Simulation summary

In3GaAsSb3 in R3m, -0.8% isotropic strain within the (10-10) plane / DFT-HSE06 / calculated energy band gap 0.00 eV